Computed values

Calculations on the sublimation 1/2 In2(mmp)2(Me)4(s) → InC7H17O2(g) (molecular solid, space group: P21/c, formula units per primitive cell: 2) with PBE0-D4//rev-vdW-DF2 (remark: the same calculation in rev-vdW-DF2 missed its lab check on differences between like compounds) yield a molar sublimation enthalpy Δ_subH_m(298 K) of 136.4 kJ mol⁻¹.
With PBE0-D4//rev-vdW-DF2, we obtain for solid C16H41N3Si3 (SMILES CC(C)N=C(N(C(C)C)[Si](C)(C)C)N([Si](C)(C)C)[Si](C)(C)C) (molecular solid, space group: P-1, formula units per primitive cell: 2) (remark: the same calculation in rev-vdW-DF2 missed its lab check on differences between like compounds) a molar sublimation enthalpy Δ_subH_m(298 K) of 93.6 kJ mol⁻¹.